| formula | symmetry | system | functional | min. optical phonon freq. at Γ (imag. as negative) [cm^-1] |
|---|---|---|---|---|
| rhombohedral BeHgMg2S4 | R3m | - | PBEsol | 27.26 |
| monoclinic Cs2SrPb2Se4 | C2/m | - | PBEsol | 27.33 |
| trigonal In2Ga2NSb3 | P3m1 | - | r²SCAN | 28.87 |
| monoclinic BiTeI | C2/m | - | HSE06+D3(BJ) | 38.10 |
| tetragonal BaTi2Ir2 | I4/mmm | - | HSE06 | 89.83 |
| rhombohedral Cu3Co | R-3m | - | r²SCAN | 48.63 |
| YCuIn | C2/m | - | MACE-MPA-0 (machine-learned potential) | 82.74 |
| tetragonal MgCu2HfTe4 | I-42m | -3% biaxial strain in the (001) plane | r²SCAN | 43.14 |